DFT results

Within PBEsol on r2SCAN geometries, a struck P lattice atom in GaP (gallium monophosphide) (space group F4̄3m) (bonded to 4 Ga, 144-atom cell at 0 K, kicked along [0.17 -1 0.01], 48° from pointing at a bonded neighbour, on a line that passes 1.6 Å from the Ga atom 4.2 Å ahead, one trajectory after a recoil of 17.2 eV) (remark: not checked against measurements) is found to have a maximum potential energy along the trajectory relative to the perfect crystal of 11.71 eV.